Compound  Space group  Case  Method  Remark  Substitution energy [eV]
Nb3Si2  P4/mbm  Sn substituting for Nb (4-fold site), 1 in 18  HSE06  -  2.3
Sb₆Se₄Te₅  C2/m, no. 12  substitutional Cl impurity at the Se site (3-fold site), on 1 of 12 sublattice sites  HSE06+D3(BJ)  doubtful: it includes the strain energy of another functional's geometry  -0.2
Au6Zn8Sn  R-3  Co substituting for Zn (6-fold site), 1 in 16  r2SCAN  doubtful: it includes the strain energy of another functional's geometry  1.7
Pt2Si3  P63/mmc  Rh substituting for Si (6-fold site), 1 in 18  PBEsol  -  0.6
FePt₂Sn₄  P1̄, no. 2  substitutional Ru impurity at the Fe site, on 1 of 4 sublattice sites  MACE-MPA-0 (machine-learned potential)  -  -0.2
As₂In₄NP  Pmm2, no. 25  substitutional Sb impurity at the P site, on 1 of 4 sublattice sites  HSE06  -  0.4
stannite CdCu₂GeSe₄  -  substitutional Mo impurity at the Ge site, on 1 of 5 sublattice sites  HSE06  doubtful: it includes the strain energy of another functional's geometry  0.8
BaIrO₃  C2/c, no. 15  substitutional Br impurity at the O site (site 5 of 5), on 1 of 18 sublattice sites  SevenNet-0 (machine-learned potential)  -  2.1
O₆Ta₃Ti  R3̄, no. 148  substitutional S impurity at the O site (4-fold site), on 1 of 24 sublattice sites  r2SCAN  -  3.5
Al₈Mo₃  C2/m, no. 12  substitutional Sn impurity at the Al site (site 2 of 4), on 1 of 24 sublattice sites  r2SCAN  -  1.5
chalcopyrite AgAlS2  I-42d  Hg substituting for Ag, 1 in 8  PBEsol  -  1.3
S₈V₅  C2/m, no. 12  substitutional Ru impurity at the vanadium site (site 1 of 3), on 1 of 10 sublattice sites  PET-OMat-S (machine-learned potential)  -  1.2
AsGa₅N₄  R3m, no. 160  substitutional C impurity at the N site (site 2 of 4), on 1 of 16 sublattice sites  PBEsol  doubtful  1.3
Ag₂CaSr  P4/mmm, no. 123  substitutional K impurity at the Sr site, on 1 of 8 sublattice sites  PBEsol  -  0.9
Fe13Ge3  Pm-3m  Mn substituting for Ge, 1 in 6  LDA  doubtful: it includes the strain energy of another functional's geometry  1.0
RuV₁₁  C2/m, no. 12  substitutional Ta impurity at the vanadium site (site 3 of 5), on 1 of 22 sublattice sites  HSE06  -  0.3
stannite-type Cu₂S₄SnZn  -  substitutional Re impurity at the Sn site, on 1 of 5 sublattice sites  HSE06  -  1.9
InSb₂Zr  Amm2, no. 38  substitutional Ti impurity at the Zr site, on 1 of 6 sublattice sites  LDA  doubtful: it includes the strain energy of another functional's geometry  1.0
BaO₉Si₄  P6̄c2, no. 188  substitutional Cd impurity at the Si site (6-fold site), on 1 of 8 sublattice sites  PBEsol  -  9.2
AlGa₃In₃P₇  R3m, no. 160  substitutional Zn impurity at the In site (site 3 of 3), on 1 of 9 sublattice sites  r2SCAN  -  0.5
AlAu₅Mg  P4/mmm, no. 123  substitutional Cu impurity at the Au site (12-fold site), on 1 of 20 sublattice sites  AM05  doubtful: it includes the strain energy of another functional's geometry  0.4
perovskite LaO₃Sc  -  substitutional Se impurity at the O site (4-fold site), on 1 of 24 sublattice sites  PBEsol  -  5.1
M'-O₄TaY  P2/c, no. 13  substitutional Ir impurity at the Ta site, on 1 of 4 sublattice sites  HSE06  -  9.4
Au₁₄CuMg  P4/mmm, no. 123  substitutional Ag impurity at the Au site (site 4 of 5), on 1 of 28 sublattice sites  PBEsol  -  0.1